Computed values

TaGe (space group No. 216)
functional: WC
N(E) within ~0.2 eV of EF: 0.855 states/eV per atom
Fermi-surface average of vF: 3.672 10⁵ m/s

SrCaZr2O6 (space group Fm-3m)
functional: r2SCAN meta-GGA
remark: doubtful: it includes the strain energy of another functional's geometry
formation energy per atom: -3.52 eV per atom

Sc3AlN4 (space group No. 166)
functional: DFT (PBEsol)
V/N: 10.4 Å³ per atom

K3NaTe2O6 (space group No. 147)
functional: HSE06 hybrid DFT
computed VBM–CBM gap: 4.80 eV